DFT results

monoclinic InAl₃AsBi₃ (010) [Cm], 8.9 Å thick film by r2SCAN+rVV10 (remark: doubtful: it includes the strain energy of another functional's geometry) -> surface formation energy 0.50 J m-2
cubic ZrN (001), 9.1 Å thick film by DFT (PBEsol) -> surface formation energy 1.66 J m-2
L12 MgAg₃ (111) [Pm3̄m], 7.1 Å thick film by DFT (PBEsol) -> surface formation energy 1.00 J m-2
PtCuAl3 [P3m1], (11-20) surface, 8.5 Å film by DFT-LDA (remark: doubtful: it includes the strain energy of another functional's geometry) -> surface formation energy 1.60 J m-2
fcc Ti (110), 5.7 Å thick film by DFT (PBEsol) -> surface formation energy 2.10 J m-2 [expt.: Ti (phase not stated): mean surface energy 1.7 J/m² (high temperature, printed temperature unit doubtful)]
monoclinic Ga₃AlAs₃Sb (010) [Cm], 4.1 Å thick film by rSCAN (remark: doubtful: it includes the strain energy of another functional's geometry) -> surface formation energy 0.53 J m-2
orthorhombic FeTeSe (100) [Pmn2₁], 9.3 Å thick film by SevenNet-0+D3(BJ) (machine-learned potential) -> surface formation energy 1.21 J m-2
tetragonal MgHfN₂ (110) [I4̄2d], 6.9 Å thick film by optB88-vdW (remark: doubtful: it includes the strain energy of another functional's geometry) -> surface formation energy 2.03 J m-2